r2SCAN+D3(BJ) predicts that an antimony-for-tin substitution (next to 6 S) in Nb1 S3 Se1 Sn1 (P3m1) (1 out of 6) has a DOS within ~0.4 eV of E_F of 0.394 states/eV per atom.